Simulation summary

Cs2Ba2TiNb2O10 in Cmcm, #63, temperature: 300 by Boltzmann equation in r2SCAN -> average κ_L at 300 K (BTE, r2SCAN) 2.85 W/m·K, minimum over directions of the lattice thermal conductivity κ_l at 300 K from r2SCAN Boltzmann transport 0.98 W/m·K, ratio of maximum to minimum directional lattice thermal conductivity at 300 K from the Boltzmann transport equation with the r2SCAN functional 3.92, r2SCAN BTE mode-averaged phonon linewidth normalized by frequency at 300 K 2.68 %, coherence fraction κ_C/(κ_P + κ_C) at 300 K from r2SCAN BTE calculations 11.59 %